Computed values

Ca₂N₂S (No. 15), ε = +1.6% along [010], all other strain components zero by TASK → density of electronic states g(E) within roughly 0.2 eV on either side of the Fermi level 0.479 states/eV per atom
GaAl₂CuLa (No. 107) by GGA-PBEsol → mean atomic volume 18.9 Å3/atom
ordered Rb₀.₈K₀.₂H (No. 166), biaxially strained by -1% in the (0001) plane by r2SCAN meta-GGA (remark: without LO-TO splitting) → maximum zone-center phonon frequency (no LO-TO splitting) 768 cm^-1
NaRb₂AsF₆ (No. 225) by RPA@r2SCAN → formation energy per atom -2.64 eV per atom